DFT results

At the RPBE on rescaled r2SCAN geometries level, (100) cleavage with He occupying interstitial sites on the fracture plane in Mo (molybdenum) [Im-3m, #229] (Γ_He = 2.52 nm⁻² (1 per 4 primitive 2D cells), cell charge q = 0, cleaved between atomic planes spaced by 1.58 Å) (remark: not checked against measurements; may be of another magnetic state) shows a change in relaxed cleavage energy per helium atom (energy of segregation from the crystal to the cleaved surface, negative means embrittlement) of -5.49 eV, a relative change in relaxed W_sep vs. the pure crystal of -36.6 % and a relaxed work of separation W_sep (both surfaces combined) of 3.77 J/m².